DFT results

When an In atom (bonded to 5 O; 3.77 Å from the defect) at interstitial H (charge -1; as H on metal; nearest metals In at 1.8 Å, Ga at 2.6 Å, Zn at 2.7 Å, Zn at 2.7 Å and In at 2.7 Å) in amorphous phase of In-Ga-Zn-O with 2:1:1 cation stoichiometry is calculated with DFT (r2SCAN) (remark: such values missed their lab check, which had only other elements; a learned potential made the glass; usually not the lowest form at this charge; includes a lasting rearrangement of the glass), the C_Q (e²qQ/h) of ¹¹⁵In is 275 MHz and the asymmetry ηQ of the quadrupole coupling tensor is 0.78.
When an In atom (bonded to 5 O; to 6 O without the defect; 2.13 Å from the defect) at an O vacancy holding one H (charge -1; as H on metal; the missing O was bonded to 1 In, 1 Ga and 2 Zn; nearest metals In at 1.4 Å, In at 2.1 Å, In at 2.1 Å, Zn at 3.0 Å and Ga at 3.4 Å) in amorphous phase of In-Ga-Zn-O with 4:2:3 cation stoichiometry is calculated with HSE06 on r2SCAN geometries (remark: such values missed their lab check, which had only other elements; a learned potential made the glass; metals trap two of the electrons, and in HSE06 such forms are almost never as stable as charge +1; the sign means little, as η is near 1), the C_Q (e²qQ/h) of ¹¹⁵In is 267 MHz.
When an In atom (bonded to 5 O; to 6 O without the defect; 2.20 Å from the defect) at an O vacancy (charge +2; the missing O was bonded to 1 In, 1 Ga and 1 Zn; nearest metals In at 2.2 Å, Ga at 2.4 Å, Zn at 2.7 Å, Zn at 2.8 Å and In at 3.2 Å) in InGaZnO4 in the amorphous phase is calculated with HSE06 on r2SCAN geometries (remark: such values missed their lab check, which had only other elements; a learned potential made the glass), the C_Q (e²qQ/h) of ¹¹⁵In is 202 MHz.
We ran LAK on r2SCAN geometries on an In atom (bonded to 5 O; to 6 O without the defect; 3.77 Å from the defect) at interstitial H (charge +1; as a hydroxyl; nearest metals Zn at 2.4 Å, In at 2.5 Å, Ga at 2.6 Å, Ga at 2.9 Å and In at 2.9 Å) in amorphous In-Ga-Zn oxide (In:Ga:Zn = 3:1:2) (remark: such values missed their lab check, which had only other elements; a learned potential made the glass; includes a lasting rearrangement of the glass) and found that its C_Q (e²qQ/h) of ¹¹⁵In is -219 MHz.
We ran HSE06 on r2SCAN geometries on an In atom (bonded to 6 O; to 5 O without the defect; 2.90 Å from the defect) at interstitial H (charge -1; as a hydroxyl; nearest metals Zn at 2.4 Å, Zn at 2.5 Å, In at 2.8 Å, In at 2.9 Å and In at 2.9 Å) in amorphous phase of In-Ga-Zn-O with 2:2:1 cation stoichiometry (remark: such values missed their lab check, which had only other elements; a learned potential made the glass; metals trap two of the electrons, and in HSE06 such forms are almost never as stable as charge +1; includes a lasting rearrangement of the glass) and found that its C_Q (e²qQ/h) of ¹¹⁵In is -200 MHz.
When an In atom (bonded to 5 O; to 6 O without the defect; 4.00 Å from the defect) at interstitial H (charge -1; as H on metal; nearest metals Zn at 1.6 Å, Zn at 1.8 Å, Zn at 2.3 Å, Zn at 3.1 Å and In at 3.3 Å) in amorphous ternary oxide containing indium and zinc in a mole ratio of 1 to 2 is calculated with DFT (r2SCAN) (remark: such values missed their lab check, which had only other elements; a learned potential made the glass; usually not the lowest form at this charge; includes a lasting rearrangement of the glass), the C_Q (e²qQ/h) of ¹¹⁵In is 175 MHz and the asymmetry ηQ of the quadrupole coupling tensor is 0.12.
When an In atom (bonded to 5 O; to 6 O without the defect; 3.95 Å from the defect) at interstitial H (charge -1; as a hydroxyl; nearest metals Ga at 2.4 Å, Ga at 2.4 Å, Ga at 2.6 Å, In at 2.9 Å and In at 3.1 Å) in amorphous ternary oxide containing indium and gallium in a mole ratio of 1 to 1 is calculated with DFT (r2SCAN) (remark: such values missed their lab check, which had only other elements; a learned potential made the glass; it may ionize in a larger cell; metals trap two of the electrons, and in HSE06 such forms are almost never as stable as charge +1; includes a lasting rearrangement of the glass), the C_Q (e²qQ/h) of ¹¹⁵In is -301 MHz and the asymmetry ηQ of the quadrupole coupling tensor is 0.12.
When an In atom (bonded to 5 O at 2.06 to 2.29 Å) in amorphous In2O3 (defect-free, quenched sample 1) is calculated with DFT (r2SCAN) (remark: such values missed their lab check, which had only other elements; a learned potential made the glass), the C_Q (e²qQ/h) of ¹¹⁵In is 381 MHz and the asymmetry ηQ of the quadrupole coupling tensor is 0.74.